We ran HSE06 ΔSCF on r²SCAN geometries on a defect pair of a Ga-on-As antisite defect and S replacing As (GaAs–SAs) in zinc-blende gallium(III) arsenide (charge -1, atom: S with 4 Ga at 2.42 to 2.59 Å, part of the defect) (remark: such values missed their lab check, which had only other elements; one k-point can split like atoms by about 0.3 eV) and found that its core-level S 2p binding-energy shift (relative to S on As's site at charge +1) is -0.59 eV.
We ran r²SCAN ΔSCF on a defect pair of S replacing C and a missing Si atom (SC–VSi) in 4H-silicon carbide (4H polytype, charge -2, on the Si site with 4 C at 1.88 to 1.89 Å and the C site with 4 Si at 1.88 to 1.90 Å, atom: S with 3 Si at 2.17 to 2.19 Å, part of the defect) (remark: such values missed their lab check, which had only other elements) and found that its core-level S 2p binding-energy shift (relative to S on C's site at charge +2) is -2.56 eV, its initial-state part of the S 2p shift (relative to S on C's site at charge +2) is -2.54 eV and its final-state (screening) part of the S 2p shift (relative to S on C's site at charge +2) is -0.02 eV.
When a S-on-Zn antisite defect (SZn) in zinc-blende ZnS (charge 0, atom: S with 3 S at 2.23 to 2.57 Å, part of the defect) is calculated with PBEsol ΔSCF on r²SCAN geometries (remark: such values missed their lab check, which had only other elements), the core-level S 2p binding-energy shift (relative to the perfect crystal) is 0.92 eV.